formula, symmetry, case, functional, result
CaPtSiGe2, No. 107, -, r2SCAN, average DOS within approximately ±0.4 eV of the Fermi level 0.294 states/eV per atom
InSb-I, -, "gold dopant on an indium site, 1/16 substitution", PBEsol, substitution energy E_sub 0.96 eV